Simulation summary

When a neutral V_I center in matlockite-type BaFI (P4/nmm, #129) (24 atoms/cell) is calculated with DFT (PBEsol), the total magnetization of the cell is 1 μ_B and the maximum atom-resolved spin moment is 0.014 μ_B.

We ran PW91 on a La_Ca center in cotunnite-type calcium dihydride (1 in every 8 substituted) (remark: doubtful: the moment doesn't fit the electron count, so bands are partly filled on this k-mesh) and found that its total magnetization of the cell is 0.553 μ_B and its maximum atom-resolved spin moment is 0.092 μ_B.

We ran DFT (PBEsol) on a neutral V_Ge center (site 1 of 2) in HfSnGe2O8 (C2, #5) (24 atoms/cell) (remark: doubtful: it relaxed to a cell whose proportions differ from the given one's by over 8%) and found that its total magnetization of the cell is 3.999 μ_B and its maximum atom-resolved spin moment is 0.557 μ_B.

When a neutral Ga vacancy in GaAlO3 (R32) (40-atom cell) is calculated with r2SCAN meta-GGA, the total magnetization of the cell is 3 μ_B and the maximum atom-resolved spin moment is 0.552 μ_B.

When an Ir_Pt center in half-Heusler TiPtGe (1 in every 8 substituted) is calculated with DFT (PBE) (remark: doubtful), the total magnetization of the cell is 0.354 μ_B and the maximum atom-resolved spin moment is 0.040 μ_B.

When a neutral V_In center (site 4 of 5) in In5PAs4 (Cm, #8) (30 atoms/cell) is calculated with DFT (PBEsol) (remark: doubtful: the moment doesn't fit the electron count, so bands are partly filled on this k-mesh), the total magnetization of the cell is 0.823 μ_B and the maximum atom-resolved spin moment is 0.070 μ_B.

When a neutral V_O center (4-fold site) in LaBi2FeO6 (R3, #146) (30 atoms/cell) is calculated with DFT (PBEsol), the total magnetization of the cell is 13 μ_B and the maximum atom-resolved spin moment is 3.467 μ_B.

When Cl substituting for S (next to 3 W) in WMoS4 (P-6m2) (1 in 16) is calculated with r2SCAN+rVV10 (remark: doubtful), the total magnetization of the cell is 0.164 μ_B and the maximum atom-resolved spin moment is 0.042 μ_B.

When a neutral V_Zn center in MgZnO2 (P3m1, #156) (36 atoms/cell) is calculated with MS2, the total magnetization of the cell is 2 μ_B and the maximum atom-resolved spin moment is 0.275 μ_B.

When a neutral Al vacancy (site 3 of 5) in Al5P4As (R3m) (70-atom cell) is calculated with DFT (PBE), the total magnetization of the cell is 2.992 μ_B and the maximum atom-resolved spin moment is 0.264 μ_B.

We ran MS2 on a neutral F_i center in vanadium(IV) oxide (VO2) (Pnma, #62) (24 atoms/cell) and found that its total magnetization of the cell is 7 μ_B and its maximum atom-resolved spin moment is 1.083 μ_B.

When a neutral Ge vacancy in GeSnO4 (Cmmm) (24-atom cell) is calculated with DFT (PBEsol), the total magnetization of the cell is 3.991 μ_B and the maximum atom-resolved spin moment is 0.345 μ_B.

When N substituting for C in a sheet of C (under +1.5% of biaxial strain in its plane, 12.5% N) is calculated with DFT (PBE) (remark: doubtful), the total magnetization of the cell is 0.167 μ_B and the maximum atom-resolved spin moment is 0.015 μ_B.

We ran vdW-DF-C09 on an Ag_Pb center (next to 4 Se and 2 Te) in Pb5SeTe4 (Fmmm, #69) (1 in every 15 substituted) (remark: doubtful) and found that its total magnetization of the cell is 0.298 μ_B and its maximum atom-resolved spin moment is 0.125 μ_B.

We ran DFT (PBEsol) on a neutral Sn vacancy in SnHfO4 (Cmmm) (24-atom cell) and found that its total magnetization of the cell is 3.998 μ_B and its maximum atom-resolved spin moment is 0.635 μ_B.

We ran DFT (PBE) on a neutral Li interstitial in Hf3ZrO8 (I-42m) (24-atom cell) and found that its total magnetization of the cell is 1 μ_B.

When a neutral O interstitial in K2TaNbO6 (P4/mmm) (30-atom cell) is calculated with DFT (PBE), the total magnetization of the cell is 2 μ_B and the maximum atom-resolved spin moment is 1.390 μ_B.

We ran DFT (PBEsol) on a neutral V_Rh center in α-dirhodium trioxide (40 atoms/cell) (remark: doubtful: the moment doesn't fit the electron count, so bands are partly filled on this k-mesh) and found that its total magnetization of the cell is 1.15 μ_B and its maximum atom-resolved spin moment is 0.101 μ_B.

When a neutral Sb_Al center in InAlAsSb (Pmm2, #25) (32 atoms/cell) is calculated with HSE06 hybrid DFT, the total magnetization of the cell is 0.000 μ_B and the maximum atom-resolved spin moment is 0.000 μ_B.

When a Bi_Te center in hexagonal zinc telluride (P63mc, #186) (1 in every 18 substituted) is calculated with r2SCAN meta-GGA (remark: doubtful), the total magnetization of the cell is 0.500 μ_B and the maximum atom-resolved spin moment is 0.065 μ_B.

When a F_O center (site 3 of 8) in Hf2TiVO8 (Pm, #6) (1 in every 16 substituted) is calculated with DFT (PBEsol), the total magnetization of the cell is 3 μ_B and the maximum atom-resolved spin moment is 1.101 μ_B.

When a neutral V_Cd center (next to 3 S and 1 Se) in Cd2Zn6S7Se (P3m1, #156) (48 atoms/cell) is calculated with PW91 (remark: doubtful: the moment doesn't fit the electron count, so bands are partly filled on this k-mesh), the total magnetization of the cell is 0.737 μ_B and the maximum atom-resolved spin moment is 0.057 μ_B.

When a C_N center (site 4 of 4) in ScAl5N6 (R3, #146) (1 in every 12 substituted) is calculated with DFT (PBE), the total magnetization of the cell is 0.989 μ_B.

When V substituting for Nb in HfNbS4 (P-3m1) (1 in 4) is calculated with r2SCAN+rVV10 (remark: doubtful), the total magnetization of the cell is 3.11 μ_B.

When a neutral V_Zn center in Cd3ZnS4 (P-43m, #215) (32 atoms/cell) is calculated with r2SCAN meta-GGA (remark: doubtful: the moment doesn't fit the electron count, so bands are partly filled on this k-mesh), the total magnetization of the cell is 0.889 μ_B and the maximum atom-resolved spin moment is 0.104 μ_B.

When a Si_P center in beta-lithium orthophosphate (1 in every 4 substituted) is calculated with revPBE, the total magnetization of the cell is 1 μ_B and the maximum atom-resolved spin moment is 0.135 μ_B.

When a neutral Al vacancy in MnAl2O4 spinel (Fd-3m) (28-atom cell) is calculated with LDA+U (remark: doubtful), the total magnetization of the cell is 0.002 μ_B and the maximum atom-resolved spin moment is 4.144 μ_B.

When a neutral V_Zn center in wurtzite zinc monoxide (36 atoms/cell) is calculated with DFT (PBEsol) (remark: doubtful: the moment doesn't fit the electron count, so bands are partly filled on this k-mesh), the total magnetization of the cell is 1.496 μ_B and the maximum atom-resolved spin moment is 0.172 μ_B.

When a neutral Lu-on-Ni antisite in half-Heusler LuNiBi (F-43m) (24-atom cell) is calculated with DFT (PBEsol) (remark: doubtful), the total magnetization of the cell is 0.313 μ_B and the maximum atom-resolved spin moment is 0.017 μ_B.

When Si substituting for Ga in a sheet of GaAlTe2 (under -0.8% of biaxial strain in its plane, 1 in 9) is calculated with HSEsol (remark: doubtful), the total magnetization of the cell is 1 μ_B.

When a neutral V_O center in tungstia (WO3) (Pm-3m, #221) (32 atoms/cell) is calculated with DFT (PBE) (remark: doubtful: the moment doesn't fit the electron count, so bands are partly filled on this k-mesh), the total magnetization of the cell is 0.654 μ_B and the maximum atom-resolved spin moment is 0.144 μ_B.

When Ru substituting for Co in CoAl (R-3m) (1 in 16) is calculated with optB88-vdW (remark: doubtful), the total magnetization of the cell is 5.929 μ_B.